Computed values

DFT-LDA gives the neutral Zr<sub>Hf</sub> defect in triclinic Hf<sub>2</sub>ZrSn<sub>2</sub>Se<sub>10</sub> (hafnium zirconium tin selenide) (space group P-1) (30-atom host supercell) a D(E) averaged from about 0.4 eV below to about 0.4 eV above E<sub>F</sub> of 0.319 states/eV per atom.